[r2SCAN+rVV10] hydroxylated m-HfO2(-111) with terminal and bridging OH coverages of 2.3 and 2.3 nm⁻², C atom (in C12H14Hf; bonded to 3 C and Hf; C-C 1.41 to 1.49 Å, C-Hf 2.61 Å) of the adsorbed product of the step O-H* + O-Hf(MeCp)2(OMe)* → (O)2Hf(MeCp)2* + MeOH (earlier: Hf(MeCp)2Me(OMe) binds at O-H and loses Me as CH4), coverage = 0.76/nm2 (remark: the product may have lower forms): perpendicular height above the outermost heavy atom of the adsorbate-free substrate = 1.7 angstrom
[r2SCAN+rVV10] (0001) surface of ruthenium with every fcc hollow occupied by one hydrogen atom, Xe atom (no bond to the surface) of reacted XeF2 (split into Xe (with no bond to the surface), F (on Ru) and HF (with H from the slab, with no bond to the surface)), coverage = 0.99/nm2 (remark: other products may be lower): perpendicular height above the outermost heavy atom of the adsorbate-free substrate = 4.1 angstrom